First-principles data

According to r2SCAN, HoB₁₂H₁₂ (C2/c, #15) (remark: 4f levels left out) has an energy above hull of 0.0 meV/atom, a density of 2.00 g/cm³ and a net moment without 4f moments of 0.00 μB per formula unit. At the r²SCAN+rVV10 level, C₄H₆F₄Li₂N₂O₁₁S₄ (P-1, #2) shows an energy above hull of 274 meV/atom, a cohesive energy of 4.28 eV/atom and a density of 2.02 g/cm³.